Computed values

alpha-Al2O3 (R-3c, rhombohedral), Ir in an interstitial position (Ir(i)), charge 0, spin 1/2, about C1 symmetry, nucleus: O with 4 Al at 1.90 to 2.00 Å and 1 Ir at 2.48 Å, 2.48 Å from the atom with the most spin
functional: PBEsol on HSE06 geometries
remark: this charge is never the stable one
Fermi contact hyperfine coupling a_iso of ¹⁷O: -50.0 MHz
anisotropic part b of the ¹⁷O hyperfine interaction (A∥ = a_iso + 2b): -8.86 MHz
N↑ − N↓ in the atom's Voronoi cell: 0.064 electrons

monoclinic HfO2 (P21/c, monoclinic), In dopant on a Hf site neighboring a Zr dopant on a Hf site (InHf–ZrHf), charge +1, spin 1, about C1 symmetry, nucleus: O with 1 Zr at 2.04 Å and 2 Hf at 2.08 to 2.16 Å, 2.67 Å from the atom with the most spin
functional: PBEsol on HSE06 geometries
Fermi contact hyperfine coupling a_iso of ¹⁷O: -3.61 MHz
anisotropic part b of the ¹⁷O hyperfine interaction (A∥ = a_iso + 2b): -8.52 MHz
¹⁷O quadrupole coupling constant: -1.70 MHz
N↑ − N↓ in the atom's Voronoi cell: 0.109 electrons

β-Ga2O3 (C2/m), Be on Ga's site next to F on O's site, charge +1, spin 1/2, on the Ga site with 4 O at a mean 1.84 Å and the O site with 3 Ga at a mean 1.91 Å, about C1 symmetry, nucleus: O with 1 Be at 1.74 Å and 2 Ga at 1.93 to 2.13 Å, with the most spin
functional: HSE06
Fermi contact hyperfine coupling a_iso of ¹⁷O: -66.9 MHz
anisotropic part b of the ¹⁷O hyperfine interaction (A∥ = a_iso + 2b): -117 MHz
¹⁷O quadrupole coupling constant: -10.3 MHz
electric field gradient asymmetry parameter: 0.21
N↑ − N↓ in the atom's Voronoi cell: 0.754 electrons
s-orbital spin population in the atom's PAW sphere: 0.014 electrons

alpha-quartz SiO2 (P3221, trigonal), Zr dopant on a Si site neighboring Na in an interstitial position (Zr(Si)–Na(i)), charge 0, spin 1/2, about C1 symmetry, nucleus: O with 1 Si at 1.59 Å, 1 Zr at 2.06 Å and 1 Na at 2.25 Å, 2.06 Å from the atom with the most spin
functional: DD-PBE0 on HSE06 geometries
remark: this charge is never the stable one
Fermi contact hyperfine coupling a_iso of ¹⁷O: -1.02 MHz
anisotropic part b of the ¹⁷O hyperfine interaction (A∥ = a_iso + 2b): -3.59 MHz
¹⁷O quadrupole coupling constant: -2.93 MHz
N↑ − N↓ in the atom's Voronoi cell: 0.053 electrons

monoclinic ZrO2 (P21/c, monoclinic), Ti dopant on a Zr site (TiZr), charge -1, spin 1/2, about C1 symmetry, nucleus: O with 2 Zr at 2.01 to 2.12 Å and 1 Ti at 2.05 Å, 2.05 Å from the atom with the most spin
functional: PBEsol on HSE06 geometries
Fermi contact hyperfine coupling a_iso of ¹⁷O: 5.48 MHz
anisotropic part b of the ¹⁷O hyperfine interaction (A∥ = a_iso + 2b): -1.49 MHz
¹⁷O quadrupole coupling constant: 0.67 MHz
N↑ − N↓ in the atom's Voronoi cell: 0.016 electrons

HfZrO4 (Pc), Sc on Hf's site, polar orthorhombic phase, Hf and Zr in alternate (001) planes, charge 0, spin 1/2, about C1 symmetry, nucleus: O with 2 Zr at 2.11 to 2.22 Å, 1 Hf at 2.12 Å and 1 Sc at 2.32 Å, 2.77 Å from the atom with the most spin
functional: PBEsol on HSE06 geometries
remark: a lower, rearranged state exists
Fermi contact hyperfine coupling a_iso of ¹⁷O: -1.15 MHz
anisotropic part b of the ¹⁷O hyperfine interaction (A∥ = a_iso + 2b): -3.73 MHz
¹⁷O quadrupole coupling constant: -1.42 MHz
N↑ − N↓ in the atom's Voronoi cell: 0.022 electrons

MgO (Fm-3m, cubic), B dopant on a Mg site neighboring a Ti dopant on a Mg site (BMg–TiMg), charge 0, spin 3/2, about C1 symmetry, nucleus: O with 1 B at 1.54 Å and 5 Mg at 2.08 to 2.33 Å, 4.44 Å from the atom with the most spin
functional: HSE06
remark: a state with opposed spins is lower; the ground state is unsure
Fermi contact hyperfine coupling a_iso of ¹⁷O: -21.6 MHz
anisotropic part b of the ¹⁷O hyperfine interaction (A∥ = a_iso + 2b): -2.02 MHz
¹⁷O quadrupole coupling constant: -4.20 MHz
electric field gradient asymmetry parameter: 0.07
N↑ − N↓ in the atom's Voronoi cell: 0.045 electrons
s-orbital spin population in the atom's PAW sphere: 0.007 electrons